Simulation summary

1. θ-Al2O3 in C2/m, F on O's site next to Ga on Al's site, in its lowest form at each charge: r2SCAN (remark: the pair may not be bound; not checked against measurements) lowest principal value of the force dipole tensor at defect charge q = +1, Fermi level at the top of the valence band (positive when it dilates the crystal) 3.5 eV, P2 (principal elastic dipole components ordered P1 ≤ P2 ≤ P3, positive = expansive), q = +1, EF = E_VBM 5.0 eV, highest elastic dipole principal value for the defect with charge +1, Fermi level at the top of the valence band (expansion positive) 5.4 eV
2. Rh(C2H4)2(acac) adsorbed on Rh(211) precovered with 7.3 CO per nm², 1.78 nm² cell, acac: acetylacetonate: optB88-vdW//rev-vdW-DF2 (remark: the same calculation in rev-vdW-DF2 missed its lab check on clean surfaces) adsorption energy (negative values indicate binding) -1.84 eV
3. monoclinic ZrO2, Pd atom occupying a Zr lattice site (Pd_Zr), charge -3, spin 1/2, about C1 symmetry, nucleus: Zr with 7 O at 1.96 to 2.31 Å, 3.69 Å from the atom with the most spin: DD-PBE0 on HSE06 geometries (remark: not checked against measurements) quadrupole interaction constant eQV_zz/h for zirconium-91 25.0 MHz
4. self-adatom on the (210) surface of face-centered cubic iridium, in a larger cell of 180 sites, ideal cut: PBEsol (remark: the same calculation in r2SCAN missed its lab check; this ideal face wouldn't be stable in equilibrium) migration energy barrier in the [001] direction 1.62 eV, Em⊥, migration barrier perpendicular to the [001] direction 1.86 eV
5. alpha-quartz SiO2 in P3221, S on O's site next to interstitial H, net spin 1 μB at charge 0 and 0 μB at charge -1, in a metastable form at charge 0: DD-r2SCAN (remark: one charge is never the lowest (negative U); one vibration describes it poorly; such values missed their lab check) Huang–Rhys factor on the q = 0 potential energy surface, starting from the q = -1 structure 55, effective vibrational energy ħΩ of the charge 0 state along the 0/-1 configuration coordinate 22 meV, Huang–Rhys factor on the q = -1 potential energy surface, starting from the q = 0 structure 51, effective vibrational energy ħΩ of the charge -1 state along the 0/-1 configuration coordinate 20 meV, FWHM at 0 K of the luminescence from electron capture by a centre of charge 0 0.53 eV, free-to-bound emission linewidth at 0 K (hole capture in charge state -1) 0.55 eV
6. wurtzite ZnO in P63mc, Sn–vacancy defect pair (Sn_Zn–V_Zn), in its lowest form at each charge: HSE06 (remark: it may have changed its form; not checked against measurements) defect level E(+2/+1) − Ev, hydrostatic strain with ΔV/V₀ = -1.5% 0.061 eV
7. α-Ge, Cu substitutional (Cu_Ge): r2SCAN (remark: the spin is unsure) number of unpaired electrons in the 0 charge state 1, on-site magnetic moment of Cu in the 0 charge state, integrated over the PAW sphere 0.13 μB
8. V_O–Cl complex near the a-La2O3/a-SiO2 interface, 0.5 Å into the amorphous La2O3 from interface 1: HSE06 (remark: one site in one model; its depth differs with its charge; this method missed its lab check) 29Si isotropic hyperfine interaction at the main spin-bearing atom, charge state 0 -1151.7 MHz